Computed values

ordered Mg₀.₅Zn₀.₅O (space group No. 156), -1% [0001] uniaxial strain
functional: GGA-PBE
hole mass (harmonic mean over directions): 0.991 m_e

AgCu3O2 (space group R-3m)
functional: PBE+U+D3(BJ)
remark: doubtful: the gap is so narrow that the bands may be inverted
hole mass (harmonic mean over directions): 0.557 m_e

AlLa₂O₆Sc (space group No. 123), under 6 GPa pressure
functional: GGA-PBEsol
remark: doubtful
hole mass (harmonic mean over directions): 0.905 m_e

ordered ZrS₀.₅Se₁.₅ (space group No. 156)
functional: r2SCAN+rVV10
hole mass (harmonic mean over directions): 0.273 m_e

O₂SSeSr₂ (space group No. 160)
functional: r²SCAN
hole mass (harmonic mean over directions): 0.972 m_e

ordered Ga₀.₅Al₀.₅P₀.₅Sb₀.₅ (space group No. 25)
functional: WC
remark: doubtful: the gap is so narrow that the bands may be inverted
hole mass (harmonic mean over directions): 0.148 m_e

CuO₁₀Sn₄Zn (space group No. 38)
functional: revTPSS
hole mass (harmonic mean over directions): 3.497 m_e
largest spin moment on one atom: 0.641 μB

O₆SnSr₂Zr (space group No. 225)
functional: SCAN
hole mass (harmonic mean over directions): 1.218 m_e

ordered W₀.₂₅Mo₀.₇₅S₁.₅Te₀.₅ (space group No. 44), (010) in-plane biaxial strain of -3%
functional: r2SCAN+D3(BJ)
remark: doubtful: the gap is so narrow that the bands may be inverted
hole mass (harmonic mean over directions): 1.593 m_e

BaO₆SnSrZr (space group No. 47)
functional: r²SCAN
remark: doubtful
hole mass (harmonic mean over directions): 1.212 m_e

Li2ZrTeO6 (space group R3), +0.8% biaxial strain in the (0001) plane
functional: GGA-PBE
remark: doubtful
hole mass (harmonic mean over directions): 2.341 m_e

wurtzite GaP (space group No. 186), (0001) in-plane biaxial strain of -0.5%
functional: RPBE
hole mass (harmonic mean over directions): 0.249 m_e
measured: unstrained GaP (F-43m): hole mass = 0.5 m_e (mean value)

ordered Si₀.₂₅Ge₀.₇₅O₂ (space group No. 5)
functional: GGA-PBE
hole mass (harmonic mean over directions): 2.940 m_e

KS₃Ta (space group No. 160)
functional: r²SCAN
hole mass (harmonic mean over directions): 0.674 m_e

AlN₄Sc₂Y (space group No. 66)
functional: GGA-PBEsol
hole mass (harmonic mean over directions): 0.321 m_e
energy relative to the I4/mmm order: 23.01 meV/atom

ordered K₂Te₀.₇₅Se₀.₂₅ (space group No. 221)
functional: GGA-PBEsol
remark: doubtful
hole mass (harmonic mean over directions): 2.405 m_e

LuO₁₄Ta₂Y₅ (space group No. 12)
functional: GGA-PBEsol
hole mass (harmonic mean over directions): 2.284 m_e

Ga8Se7S (space group P3m1)
functional: PBE+D3(BJ)
hole mass (harmonic mean over directions): 0.225 m_e

Na2GeO3 (space group Cmc21), +3% biaxial strain in the (001) plane
functional: WC
hole mass (harmonic mean over directions): 3.158 m_e

Ca₂NbO₆Sc (space group No. 25)
functional: GGA-PBEsol
remark: doubtful
hole mass (harmonic mean over directions): 1.569 m_e

BiO₂ScTe (space group No. 107)
functional: GGA-PBE
hole mass (harmonic mean over directions): 0.305 m_e

LaScO3 (space group P3m1), at 4 GPa
functional: mBJ
remark: doubtful
hole mass (harmonic mean over directions): 2.432 m_e

ordered AlP₀.₂₅As₀.₇₅ (space group No. 38)
functional: GGA-PBE
hole mass (harmonic mean over directions): 0.253 m_e

Al₂S₃ (space group No. 9)
functional: vdW-DF-cx
hole mass (harmonic mean over directions): 1.404 m_e

cubic perovskite CaHfO₃, under 6 GPa pressure
functional: GGA-PBE
remark: doubtful
hole mass (harmonic mean over directions): 1.276 m_e

tetragonal perovskite O₃PbTi, (110) in-plane biaxial strain of +2%
functional: optB88-vdW
hole mass (harmonic mean over directions): 0.544 m_e
energy relative to the unstrained cell: 5.416 meV/atom
mean in-plane stress, positive in tension: 3.516 GPa

Pb2HfTiO6 (space group P4mm)
functional: GGA-PBEsol
hole mass (harmonic mean over directions): 0.519 m_e
energy relative to the Imm2 structure: -6.78 meV/atom

MgMn3F8 (space group Immm)
functional: GGA-PBE
remark: doubtful
hole mass (harmonic mean over directions): 3.853 m_e

Cs3YBr6 (space group Fm-3m)
functional: MS2
remark: doubtful
hole mass (harmonic mean over directions): 2.792 m_e

InBPSb (space group R3m)
functional: r²SCAN
hole mass (harmonic mean over directions): 0.159 m_e
shear modulus (Hill average): 49.12 GPa
Young's modulus (Hill average): 121.4 GPa
elastic constant C11: 144.1 GPa
elastic constant C12: 38.76 GPa

FeH₆MgZn (space group No. 216)
functional: WC
remark: doubtful
hole mass (harmonic mean over directions): 7.946 m_e

ordered W₀.₇₅Mo₀.₂₅S₁.₂₅Se₀.₇₅ (space group No. 6), under 2 GPa pressure
functional: rev-vdW-DF2
hole mass (harmonic mean over directions): 0.742 m_e